Calculated properties

| formula | space group | system | method | remark | result |
|---|---|---|---|---|---|
| monoclinic Sr4Ni3PtIn4 intermetallic | Pm | - | r²SCAN | - | formation energy -0.4 eV/atom |
| tetragonal In5GeS4 | I4/m | using the Sc5GeS4 cell parameters | LDA | - | density of states within about 0.2 eV of the Fermi level 0.239 states/eV per atom |
| hexagonal tantalum rhenium sulfide Ta3ReS8 | P-6m2 | +4.5% equibiaxial strain in (0001), other strain components zero | LDA | - | density of states within about 0.4 eV of the Fermi level 0.638 states/eV per atom |
| Mg2La3Sn | Cmmm | - | BEEF-vdW | - | volume 31 Å³/atom |
| tetragonal Fe7Pb intermetallic | I4/mmm | - | r²SCAN | - | density of states within about 0.2 eV of the Fermi level 0.532 states/eV per atom; spin polarisation near the Fermi level -33.78 %; largest spin moment on one atom 2.692 μB |
| hexagonal titanium carbide TiC | P6_3/mmc | under an applied pressure of 8 GPa | GGA-PBEsol | - | density of states within about 0.2 eV of the Fermi level 0.252 states/eV per atom; mean Fermi velocity 4.421 10⁵ m/s |
| triclinic SnAg2BeTe3S | P1 | - | r²SCAN | - | formation energy -0.3 eV/atom |
| orthorhombic Al2P4N3As3 | Amm2 | - | LDA | doubtful | density of states within about 0.4 eV of the Fermi level 0.256 states/eV per atom |
| Ga4Al4P5As3 | Pmm2 | - | SevenNet-0 (machine-learned potential) | - | lowest optical phonon at the zone centre (negative if imaginary) 71.31 cm⁻¹ |
| W | Im-3m | - | LDA | - | density of states within about 0.2 eV of the Fermi level 0.483 states/eV per atom; mean Fermi velocity 7.993 10⁵ m/s |
| rhombohedral chromium molybdenum silicide Cr3Mo3Si2 | R-3 | under an applied pressure of 7.5 GPa | r²SCAN | - | lattice constant a 6.601 Å; lattice constant c 16.09 Å; density 8.205 g/cm³; mean distance to the nearest neighbour 2.342 Å; shortest distance from Cr to its first shell of neighbours 2.202 Å; longest distance from Cr to its first shell of neighbours 2.349 Å |
| monoclinic lutetium hafnium zirconium nitride LuHfZr2N4 | P2/m | - | HSE | - | volume 12 Å³/atom |